Calculations on P63/mmc Hf(10-10) on Pnnm NiSb2(010) with r2SCAN+rVV10 yield a separation work of 3.48 J m-2, a shortest nearest-neighbor distance across the interface of 2.68 Å and a Φ(Hf) − Φ(NiSb$_2$) of -0.695 eV.
Calculations on Fm-3m LiF(100) on Immm LiC(101) with r2SCAN+rVV10 yield a separation work of 0.318 J m-2, a shortest nearest-neighbor distance across the interface of 2.01 Å and an interface dipole barrier of -0.293 eV.
With r2SCAN+rVV10, we obtain for NiSi$_2$(110) [Fm$\bar{3}$m] deposited on SiC$_2$N$_4$(110) [Pn$\bar{3}$m] (remark: this method failed a lab check: work of separation) a separation work of 0.644 J m-2.
With r2SCAN+rVV10, we obtain for Ni$_2$In$_3$(10$\bar{1}$0) [P$\bar{3}$m1] deposited on Ti$_2$AlC(0001) [P6$_3$/mmc] a separation work of 3.69 J m-2, a shortest nearest-neighbor distance across the interface of 2.53 Å and a Φ(Ni$_2$In$_3$) − Φ(Ti$_2$AlC) of -0.545 eV.
With r2SCAN+rVV10, we obtain for Cu(001) on YVO4(100) (zircon structure) (remark: this method failed a lab check: a work of adhesion's change between two substrates) an ideal work of separation (W$_{sep}$) of 0.830 J m-2, a work of adhesion (capped at twice the metal surface energy) of 0.825 J m-2 and a contact angle (CA) of 126 degrees.
Calculations on NbAu$_2$(10$\bar{1}$1) [P6/mmm] deposited on Ti$_5$Si$_4$(001) [P4$_1$2$_1$2] with r2SCAN+rVV10 yield a separation work of 3.40 J m-2, a shortest nearest-neighbor distance across the interface of 2.33 Å and a Φ(NbAu$_2$) − Φ(Ti$_5$Si$_4$) of 0.797 eV.
Calculations on Na(110) [Im$\bar{3}$m] deposited on AuZn(110) [Pm$\bar{3}$m] with r2SCAN+rVV10 yield a separation work of 1.30 J m-2, a shortest nearest-neighbor distance across the interface of 2.82 Å and a Φ(Na) − Φ(AuZn) of -1.97 eV.
With r2SCAN+rVV10, we obtain for Pm-3n Mo3Ga(100) on P63/mmc CrSb(0001), fit 3 a separation work of 3.31 J m-2, a shortest nearest-neighbor distance across the interface of 2.50 Å and a Φ(Mo$_3$Ga) − Φ(CrSb) of 0.573 eV.
Calculations on Fe(110) [Im$\bar{3}$m] deposited on AlAs(110) [F$\bar{4}$3m] with r2SCAN+rVV10 (remark: this method failed a lab check: work of separation) yield a separation work of 2.64 J m-2.
Calculations on YAg(110) [Pm$\bar{3}$m] deposited on HfPdSn(110) [F$\bar{4}$3m] with r2SCAN+rVV10 (remark: this method failed a lab check: work of separation) yield a separation work of 2.71 J m-2.
With r2SCAN+rVV10, we obtain for NaHoS$_2$(10$\bar{1}$4) [R$\bar{3}$m] deposited on SnO$_2$(100) [P4$_2$/mnm] a separation work of 0.645 J m-2, a shortest nearest-neighbor distance across the interface of 2.34 Å and an interface dipole barrier of -1.01 eV.
With r2SCAN+rVV10, we obtain for Si(110) [Fd$\bar{3}$m] deposited on Th$_3$Sb$_4$(110) [I$\bar{4}$3d] a separation work of 1.71 J m-2, a shortest nearest-neighbor distance across the interface of 2.52 Å and an interface dipole barrier of 0.671 eV.
With r2SCAN+rVV10, we obtain for AlAs(110) [F$\bar{4}$3m] deposited on Ga$_2$O$_3$(100) [C2/m] a separation work of 0.832 J m-2, a shortest nearest-neighbor distance across the interface of 1.82 Å and an interface dipole barrier of 0.577 eV.
With r2SCAN+rVV10, we obtain for Na$_2$Se(111) [Fm$\bar{3}$m] deposited on Ge(111) [Fd$\bar{3}$m] a separation work of 0.461 J m-2, a shortest nearest-neighbor distance across the interface of 2.57 Å and an interface dipole barrier of -2.74 eV.
With r2SCAN+rVV10, we obtain for P-3m1 HfS2(0001) on Fd-3m Ge(111) a separation work of 0.555 J m-2, a shortest nearest-neighbor distance across the interface of 2.62 Å and an interface dipole barrier of 0.613 eV.
Calculations on KPrS$_2$(10$\bar{1}$4) [R$\bar{3}$m] deposited on SrTiO$_3$(100) [Pm$\bar{3}$m] with r2SCAN+rVV10 yield a separation work of 0.807 J m-2, a shortest nearest-neighbor distance across the interface of 2.44 Å and an interface dipole barrier of -0.253 eV.
Calculations on CuFeO$_2$(01$\bar{1}$2) [R$\bar{3}$m] deposited on Ga$_2$O$_3$(100) [C2/m] with r2SCAN+rVV10 yield a separation work of 1.53 J m-2, a shortest nearest-neighbor distance across the interface of 1.95 Å and an interface dipole barrier of 0.00934 eV.
With r2SCAN+rVV10, we obtain for MoSi$_2$(001) [I4/mmm] deposited on La$_2$O$_2$Te(101) [I4/mmm], lattice match 2 (remark: this method failed a lab check: work of separation) a separation work of 0.728 J m-2.
With r2SCAN+rVV10, we obtain for P21/m TaSe3(10-1) on I-42d MgGeAs2(100) (remark: this method failed a lab check: work of separation) a separation work of 0.330 J m-2.
Calculations on CoB(001) [Pnma] deposited on CdS(10$\bar{1}$0) [P6$_3$mc] with r2SCAN+rVV10 (remark: this method failed a lab check: work of separation) yield a separation work of 1.50 J m-2.
Calculations on CuAu(101)/Mg-terminated KMgF$_3$(001) (cubic perovskite structure) with r2SCAN+rVV10 (remark: this method failed a lab check: a work of adhesion's change between two substrates) yield an ideal work of separation (W$_{sep}$) of 0.520 J m-2, a work of adhesion (capped at twice the metal surface energy) of 0.520 J m-2 and a contact angle (CA) of 129 degrees.
With r2SCAN+rVV10, we obtain for Ga$_2$AsP(001) [P$\bar{4}$m2] [zincblende (100)] deposited on SrZnF$_4$(001) [I4$_1$/a] a separation work of 0.990 J m-2, a shortest nearest-neighbor distance across the interface of 2.08 Å and an interface dipole barrier of 1.62 eV.
With r2SCAN+rVV10, we obtain for Li(100) [Im$\bar{3}$m] deposited on ZrIr$_3$(100) [Pm$\bar{3}$m] a separation work of 3.36 J m-2, a shortest nearest-neighbor distance across the interface of 2.55 Å and a Φ(Li) − Φ(ZrIr$_3$) of -2.22 eV.
Calculations on Fm-3m VH2(111) on I-42d ZnSiAs2(110) with r2SCAN+rVV10 (remark: this method failed a lab check: work of separation) yield a separation work of 1.19 J m-2.
With r2SCAN+rVV10, we obtain for In(101) on MgTiO3(0001) (ilmenite structure) (remark: this method failed a lab check: a work of adhesion's change between two substrates) an ideal work of separation (W$_{sep}$) of 0.650 J m-2, a work of adhesion (capped at twice the metal surface energy) of 0.648 J m-2 and a contact angle (CA) of 75.3 degrees.
With r2SCAN+rVV10, we obtain for Na(110) [Im$\bar{3}$m] deposited on Nb$_4$AlC$_3$(0001) [P6$_3$/mmc] a separation work of 1.38 J m-2, a shortest nearest-neighbor distance across the interface of 3.10 Å and a Φ(Na) − Φ(Nb$_4$AlC$_3$) of -1.64 eV.
Calculations on LaZn$_5$(10$\bar{1}$0) [P6/mmm] deposited on ScSi(111) [Cmcm], lattice match 2 with r2SCAN+rVV10 yield a separation work of 1.99 J m-2, a shortest nearest-neighbor distance across the interface of 2.27 Å and a Φ(LaZn$_5$) − Φ(ScSi) of 0.0457 eV.
With r2SCAN+rVV10, we obtain for Ir(111) [Fm$\bar{3}$m] deposited on HfTe$_2$(0001) [P$\bar{3}$m1] a separation work of 1.10 J m-2, a shortest nearest-neighbor distance across the interface of 2.66 Å and a Φ(Ir) − Φ(HfTe$_2$) of 0.792 eV.
With r2SCAN+rVV10, we obtain for R-3m Ti8C5(0001) on I4/mmm MoSi2(001), fit 2 a separation work of 4.56 J m-2, a shortest nearest-neighbor distance across the interface of 2.40 Å and a Φ(Ti$_8$C$_5$) − Φ(MoSi$_2$) of 0.0433 eV.
Calculations on Na(110)/Ta$_2$C(01$\bar{1}$2) (anti-CdI2 structure) with r2SCAN+rVV10 yield an ideal work of separation (W$_{sep}$) of 1.21 J m-2, a work of adhesion (capped at twice the metal surface energy) of 0.526 J m-2, a contact angle (CA) of 0 degrees and an interfacial separation of 2.24 Å.
With r2SCAN+rVV10, we obtain for LaTe(100) [Fm$\bar{3}$m] deposited on LaBi(100) [Fm$\bar{3}$m] a separation work of 1.34 J m-2, a shortest nearest-neighbor distance across the interface of 3.25 Å and a Φ(LaTe) − Φ(LaBi) of -1.08 eV.
Calculations on Ag(100) [Fm$\bar{3}$m] deposited on Sc$_2$Si$_2$O$_7$(110) [C2/m], lattice match 3 with r2SCAN+rVV10 (remark: this method failed a lab check: work of separation) yield a separation work of 0.588 J m-2.